Computed values

transition-state theory on r2SCAN+rVV10 (no better than guessing on published processes) run on clean Cu(111) vs. amorphous SiO2 with 4.1 OH/nm², initial uptake of WCl5 with no inhibitor, precursor pressure of 10 Pa (remark: this method missed its lab check on sticking probabilities; first steps on ideal surfaces, not a film's selectivity; one patch of a glass that a learned potential made; the slab has a lower form; this approach missed its lab check on selectivity; uptake on Cu(111) may be too high) finished: log10 of the relative uptake rate on Cu(111) versus SiO2 at 250 °C = 0.1, log10 of the relative uptake rate on Cu(111) versus SiO2 at 400 °C = 0.7, log10 of the relative uptake rate on Cu(111) versus SiO2 at 550 °C = 1.1